DFT results

Compound & System & Theory & Remark & Transition level below conduction band (+2/0, between each charge's most stable site) [eV] \\
\hline
an O vacancy in amorphous InGaZnO4 of low density (5.53 g/cm³) & 168-atom sample no. 7 & HSE06 (relaxed in HSE06) & a learned potential made the glass; not checked against measurements; the RPA puts such levels lower in energy; corrected for the glass's own relaxation & 0.02 \\